{"formula": "SiH₃SiH₂SiH₂ on Cp-covered NiSi(111) (mixed Ni/Si termination, initially 1.9 Cp ligands per nm²)", "case": "cell cross-section 1.54 nm^2", "xc": "rev-vdW-DF2", "remark": "this method missed its lab check on clean surfaces", "formation energy (against SiH4(g) and H2(g)) [eV]": -1.13}
{"formula": "free pair of neutral calcium and cobalt atoms", "case": "lowest state found, a positive value means Co is the positive end of the dipole", "xc": "scalar-relativistic r²SCAN", "dipole moment (1.8 Å apart) [D]": -3.66, "dipole moment (2 Å apart) [D]": -3.97}
{"formula": "(1̄11) surface of monoclinic HfO₂, bare at first, then loaded with 1.5 HBr per nm²", "case": "1.31 nm^2 surface supercell", "xc": "RPBE//r²SCAN+rVV10", "shift of the vacuum level from the unmodified surface (against the potential deep in the slab) [eV]": 0.21}
{"formula": "gas-phase ligand-exchange reaction SiH₂Cl₂ + AlI₃ → SiH₂ClI + AlClI₂", "xc": "ωB97X-D3(BJ)", "Si-I distance (new bond in the first product) [Å]": 2.41, "Si-I Mayer bond order (new bond in the first product)": 1.18, "Hirshfeld charge on the Si in the first product [e]": 0.30}
{"formula": "gas-phase ion-pair formation e⁻ + Zn(iPr)2 → Zn(iPr)⁻ + iPr⁺ + e⁻", "xc": "CCSD(T)//ωB97X-D3(BJ)", "remark": "not checked against measurements", "thermochemical threshold energy at 0 K [eV]": 9.27}
{"formula": "adsorbed TaCl₅ on amorphous SiO₂ at an OH coverage of 4.1 groups per nm²", "case": "intact molecule, surface coverage 0.69 nm^-2", "xc": "ωB97M-V//r²SCAN+rVV10", "remark": "the same calculation in r2SCAN+rVV10 missed its lab check; one small patch, and a learned potential made the glass; the surface is metastable, as it has a lower form", "adsorption energy (negative if bound) [eV]": -1.25}
{"formula": "vacant N site close to the coherent, pseudomorphic Al₀.₂₅Ga₀.₇₅N/GaN(0001) interface", "case": "6.0 Å inside Al₀.₂₅Ga₀.₇₅N, measured from interface 1 with the Ga-polar (0001) face of GaN, bonded to 1 Al and 3 Ga", "xc": "hybrid DFT (HSE06)", "remark": "one site in one model; this method missed its lab check", "effective correlation energy U (charge +2) [eV]": -0.22, "effective correlation energy U (charge +1) [eV]": 2.75, "effective correlation energy U (charge 0) [eV]": 0.16}
{"formula": "CN(ads) → C(ads) + N(ads) on Cu(111)", "xc": "rev-vdW-DF2", "remark": "not checked against measurements", "reaction energy (each species adsorbed separately) [eV]": 3.30}
{"formula": "Ru (0001), bare", "case": "bis(cyclopentadienyl)nickel adsorbed, simulation cell cross-section 1.01 nm²", "xc": "rev-vdW-DF2//r²SCAN+rVV10", "remark": "this method missed its lab check on desorption; crowded by its periodic images; the adsorbed molecule has a nearly broken bond", "molecular adsorption energy (negative if bound) [eV]": -3.86}
{"formula": "the reaction CH3NH2* → CH3* + NH2* on Co/Si-terminated CoSi2(110)", "xc": "rev-vdW-DF2", "remark": "not checked against measurements", "reaction energy (each species adsorbed separately) [eV]": -0.70}
{"formula": "a-InZnO (In:Zn = 1:2)", "case": "Zn atom (bonded to 4 O; 2.32 Å from the defect) at interstitial H (charge +1; as a hydroxyl; nearest metals Zn at 2.3 Å, Zn at 2.4 Å, In at 2.4 Å, Zn at 2.4 Å and In at 2.8 Å)", "xc": "HSE06 on r²SCAN geometries", "remark": "such values missed their lab check; a learned potential made the glass; the sign means little, as η is near 1", "quadrupole coupling C_Q of ⁶⁷Zn [MHz]": 10.7}
{"formula": "gaseous Mo(CO)3(PMe3)⁻", "case": "doublet, anion of: tricarbonyl(trimethylphosphine)molybdenum", "xc": "ωB97X-D3(BJ)", "largest C-Mo-P angle [degrees]": 176}
{"formula": "an isolated pair of neutral Zn and Ga atoms", "case": "lowest electronic state found", "xc": "scalar-relativistic r²SCAN", "highest occupied orbital energy (1.2 Å apart) [eV]": -5.37, "highest occupied orbital energy (1.3 Å apart) [eV]": -5.14, "highest occupied orbital energy (1.4 Å apart) [eV]": -4.95, "highest occupied orbital energy (1.5 Å apart) [eV]": -4.73, "highest occupied orbital energy (1.6 Å apart) [eV]": -4.56, "highest occupied orbital energy (1.8 Å apart) [eV]": -4.26}
{"formula": "near-interface Ge dangling bond backed by three O, GeO₂ on Ge(001)", "case": "3.7 Å into the amorphous GeO2 from interface 2, total charge 0, reaction: Ge• + H2 → Ge-H + H", "xc": "r²SCAN+rVV10 + transition-state theory with a kT/h prefactor", "remark": "one path at one site in one model; not checked against measurements", "log10 of the zero-point-corrected forward rate per second (at 125 °C)": -0.9, "log10 of the zero-point-corrected forward rate per second (at 400 °C)": 4.9}
{"formula": "W (110), bare", "case": "bis(cyclopentadienyl)dimethylhafnium adsorbed on a full inhibitor layer of butylphosphonic acid (bound by BuPO3H2 → PC4H10O3* + ½ H2; 5.4 per nm²), less one molecule per cell,, simulation cell cross-section 1.48 nm²", "xc": "transition-state theory on r²SCAN+rVV10", "remark": "not checked against measurements; its electronic state is in doubt; the reference layer relaxed to a lower form; with estimated vibrations", "log10 of the rate constant of molecular desorption in s⁻¹ (150 °C)": 12.7}
{"formula": "the gas-phase protolysis MoH2Cp2 + N2H4 → MoH2(NH2NH)Cp + CpH", "xc": "PBE0-D3(BJ)//ωB97X-D3(BJ)", "remark": "the same calculation in ωB97M-V missed its lab check on activation energies", "activation enthalpy at 298 K (from separated reactants, singlet path) [kJ/mol]": 147.6}
{"formula": "atomic P overlayer on the Al-Ni co-terminated (110) face of NiAl", "case": "cell cross-section 0.94 nm^2", "xc": "rev-vdW-DF2", "work function (1.1 per nm²) [eV]": 5.02, "mean Bader charge per adsorbate (1.1 per nm²) [e]": -1.04, "work function (4.3 per nm²) [eV]": 5.43, "mean Bader charge per adsorbate (4.3 per nm²) [e]": -0.90, "work function (6.4 per nm²) [eV]": 5.54, "mean Bader charge per adsorbate (6.4 per nm²) [e]": -0.75}
{"formula": "polar orthorhombic (Pca21) ZrO2 with S on 3.12% of the anion sites", "case": "stress-free, Zr32O62S2 cell", "xc": "r²SCAN+rVV10", "volume per cation site [Å³]": 34.42, "mean polar displacement of the anions from their fluorite sites [Å]": 0.331}
{"formula": "a-GaZnO (Ga:Zn = 2:1)", "case": "Ga atom (neighbours O at 1.84, 1.85 and 1.90 Å; H at 1.63 Å; nearest metal Ga at 3.12 Å; 1.63 Å from the defect) at an O vacancy holding one H (charge 0; as H on metal; the missing O was bonded to 3 Ga; nearest metals Ga at 1.6 Å, Ga at 1.9 Å, Ga at 2.1 Å, Ga at 3.6 Å and Ga at 3.6 Å)", "xc": "LAK on r²SCAN geometries", "remark": "not checked against measurements; a learned potential made the glass; the isotropic part lacks core polarization; this form is never the stable one in HSE06", "isotropic ⁶⁹Ga hyperfine coupling [MHz]": 574, "principal ⁶⁹Ga hyperfine value (smallest in size) [MHz]": 547, "principal ⁶⁹Ga hyperfine value (middle in size) [MHz]": 549, "principal ⁶⁹Ga hyperfine value (largest in size) [MHz]": 628}
{"formula": "beta-Si₃N₄", "case": "pair made of a vacancy on the nitrogen sublattice and magnesium replacing silicon, charge 0, spin 1/2, on the N site with 3 Si at a mean 1.73 Å, about Cs symmetry, nucleus: Si with 3 N at 1.69 Å, 3.42 Å from the atom with the most spin", "xc": "DD-PBE0 on HSE06 geometries", "remark": "this charge is never the stable one; the isotropic part lacks core polarization", "isotropic ²⁹Si hyperfine coupling a [MHz]": -125, "axial ²⁹Si hyperfine coupling b (A∥ = a + 2b) [MHz]": -18.5}
{"formula": "B2 LuMg", "sg": "#221", "xc": "RPBE + Boltzmann transport with electron-phonon scattering", "remark": "the same calculation in r2SCAN missed its lab check", "phonon-limited resistivity at 295 K [μΩ cm]": 20.4, "electron mean free path at 295 K, as ρλ over the phonon-limited resistivity [nm]": 5.39}
{"formula": "SiMe3(OMe) adsorbed on Si0.5Ge0.5(100)-(2×1), with one H on each dimer atom", "case": "intact molecule, surface coverage 0.82 nm^-2", "xc": "RPBE-D3//r²SCAN+rVV10", "remark": "not checked against measurements; one random arrangement of the alloy", "adsorption energy (negative if bound) [eV]": -0.36}
{"formula": "the reaction CH3NCHC(CH2)OH* → CH3NCHC(CH2)O* + H* on Ni-terminated δ-Ni2Si(100) (axes b < a < c)", "xc": "rev-vdW-DF2", "remark": "not checked against measurements", "reaction energy (each species adsorbed separately) [eV]": -0.31}
{"formula": "cyclo[CH₂CH₂CH₂CH₂CH]* + * → cyclo[CH₂CH₂CH₂CHCH]* + H* on CoAl(110) (Al/Co-terminated)", "xc": "harmonic transition-state theory on RPBE//rev-vdW-DF2", "log10 of the forward rate constant in s⁻¹ (200 °C)": 12.9, "log10 of the forward rate constant in s⁻¹ (300 °C)": 13.0, "log10 of the forward rate constant in s⁻¹ (400 °C)": 13.0, "log10 of the backward rate constant in s⁻¹ (300 °C, per site at unit coverages)": 5.0}